Calculated properties

Cr2Mo3N4Nb2W [No. 107] by SevenNet-l3i5 (machine-learned potential) -> highest zone-centre vibration of the computed cell 844.9 cm⁻¹, energy of mixing from NbMo2CrN2 and NbW2CrN2 in the P4mm structure 13.58 meV/atom
SrPdO3 [Cmcm] by LDA -> highest zone-centre vibration of the computed cell 617.1 cm⁻¹
BrCs4F3 [No. 47] by GGA-PBEsol -> highest zone-centre vibration of the computed cell 190.5 cm⁻¹
Ag4Au5Cu6 [No. 146] by PET-MAD-S 1.6 (machine-learned potential) -> highest zone-centre vibration of the computed cell 215.4 cm⁻¹, energy of mixing from Au3Cu2 and Ag3Cu2 in the P-3m1 structure -17.85 meV/atom
AlAs3In3Sb [No. 38] by GGA-PBEsol -> highest zone-centre vibration of the computed cell 332.4 cm⁻¹, energy of mixing from In3AlSb4 and In3AlAs4 in the Amm2 structure 8.493 meV/atom
O8Se3Te [No. 6] by MACE-MPA-0+D3(BJ) (machine-learned potential) -> highest zone-centre vibration of the computed cell 841.5 cm⁻¹
Ag5Al9Pd [No. 146] by EAM (force field) -> highest zone-centre vibration of the computed cell 274.6 cm⁻¹, energy of mixing from Ag2Al3 and Pd2Al3 in the P-3m1 structure 1.891 meV/atom
AsIn4K4P3 [No. 1] by PET-MAD-S 1.6+D3(BJ) (machine-learned potential) -> highest zone-centre vibration of the computed cell 282.4 cm⁻¹, energy of mixing from KInP and KInAs in the C2/m structure 1.162 meV/atom
Ba2HfO12Pb2Zr3 [No. 115] by SevenNet-l3i5 (machine-learned potential) -> highest zone-centre vibration of the computed cell 792.9 cm⁻¹
HfO6Zr5 [No. 189] by MACE-MPA-0 (machine-learned potential) (remark: doubtful: it relaxed to a cell whose proportions differ from the given one's by over 8%) -> highest zone-centre vibration of the computed cell 509.9 cm⁻¹, energy of mixing from ZrO and HfO in the P-62m structure 15.19 meV/atom
Br3HfK [No. 194] by MACE-MPA-0 (machine-learned potential) -> highest zone-centre vibration of the computed cell 167.0 cm⁻¹
Al3MgPd4 [No. 229] by EAM (force field) -> highest zone-centre vibration of the computed cell 349.0 cm⁻¹, energy of mixing from PdAl and PdMg in the Pm-3m structure -4.753 meV/atom
Cd3SSeTe2Zn [No. 6] by PET-OMat-S+D3(BJ) (machine-learned potential) -> highest zone-centre vibration of the computed cell 248.9 cm⁻¹, energy of mixing from Cd3ZnSTe3 and Cd3ZnSSe3 in the Amm2 structure 17.58 meV/atom
Nb16CuPt [Cmmm] by GFN1-xTB (tight binding) -> highest zone-centre vibration of the computed cell 166.0 cm⁻¹, energy of mixing from Nb8Pt and Nb8Cu in the Fmmm structure -0.741 meV/atom
AgAu3S4Sn2Te2 [No. 1] by PET-OMAD-S+D3(BJ) (machine-learned potential) -> highest zone-centre vibration of the computed cell 359.4 cm⁻¹
AgCl3F3Te [No. 42] by PET-MAD-S 1.6 (machine-learned potential) -> highest zone-centre vibration of the computed cell 470.6 cm⁻¹